Simulation summary

compound & symmetry & system & functional & theoretical smallest direct gap [eV] \\
\hline
Ag₄O₄PbSr & C2 & under biaxial strain of +1.5% in the (010) plane & DFT-HSE06 & 3.044 \\